KNa2YCl6 (R3)
functional: LDA
volume: 25.7 Å³/atom

RhNiCd2 (P4/mmm)
functional: HSE06
lowest optical phonon at the zone centre (negative if imaginary): 60.84 cm⁻¹

NaZnTeH (R-3m)
functional: PET-OMat-S+D3(BJ) (machine-learned potential)
lowest optical phonon at the zone centre (negative if imaginary): 42.98 cm⁻¹

HfFe5 (Cmmm)
functional: HSE06
energy of formation: 0.05 eV/atom